DFT results

| crystal | system | functional | remark | result |
|---|---|---|---|---|
| thermal ALD of CoSi₂ on Si-terminated CoSi₂(111) using CoCl₂, SiH₄ and H₂ in sequence | doses: 10 Pa for 2 s then 100 Pa for 10 s then 100 Pa for 10 s, with 5 s purges | a mean-field microkinetic model on r2SCAN+rVV10//rev-vdW-DF2 (worse than guessing on published processes) | this model missed its lab check; growth from the precursor alone may be false; some by-products' volatility is assumed; saturation is unsure, as dense layers rebuild the surface; self-limited growth; the amount may depend on the film's assumed reach | net Co growth per cycle at 200 °C 13 atoms/nm²; net Si growth per cycle at 200 °C 26 atoms/nm² |
| Co(CO)₃(NO)/Si₂H₆ thermal ALD of CoSi (Co(CO)₃(NO) dosed first) on Co/Si-terminated CoSi(100) | doses: 10 Pa for 2 s then 100 Pa for 10 s, with 5 s purges | a mean-field microkinetic model on r2SCAN+rVV10//rev-vdW-DF2 (worse than guessing on published processes) | this model missed its lab check; growth from the precursor alone may be false; the model has no sink for the precursor's carbon, so any that stays limits growth; saturation is unsure, as dense layers rebuild the surface; the slab's lower magnetic state isn't used; self-limited growth, off the film's composition, with solid SiO2 favoured; the amount may depend on the film's assumed reach; the precursor alone deposits more if its residues can form a compound | net Co growth per cycle at 300 °C 28 atoms/nm²; net Si growth per cycle at 300 °C 56 atoms/nm² |